First-principles data

Compound  Space group  Functional  DOS near EF (about ±0.2 eV) [states/eV per atom]
YAgNiGe2  I-4m2  HSE06  0.301